compound  symmetry  case  theory  remark  total magnetization of the cell [μ_B]  largest atomic spin magnetic moment [μ_B]
w-BN  P6$_{3}$mc  substitutional mercury impurity at the boron site, 1 of 18 replaced  LAK  -  1  0.167
cubic perovskite BaZrO$_{3}$  -  substitutional bismuth impurity at the zirconium site, 1 of 8 replaced  DFT-PBE  doubtful  0.407  0.080